aminated monoclinic HfO<sub>2</sub>(001) with 3.8 × 10¹⁴ cm⁻² bridging NH<sub>2</sub> and 3.8 × 10¹⁴ cm⁻² bridging OH, MoO2Cl2 adsorbed, supercell area of 1.06 nm² by transition-state theory on optB88-vdW//r2SCAN+rVV10 (remark: not checked against measurements; the slab has a lower form) => Arrhenius desorption activation energy of the intact molecule at 250 °C 1.57 eV, common logarithm of k<sub>des</sub> in s⁻¹ for the molecularly adsorbed species leaving intact at 150 °C -0.8, common logarithm of k<sub>des</sub> in s⁻¹ for the molecularly adsorbed species leaving intact at 250 °C 2.8, common logarithm of k<sub>des</sub> in s⁻¹ for the molecularly adsorbed species leaving intact at 350 °C 5.3, common logarithm of k<sub>des</sub> in s⁻¹ for the molecularly adsorbed species leaving intact at 450 °C 7.0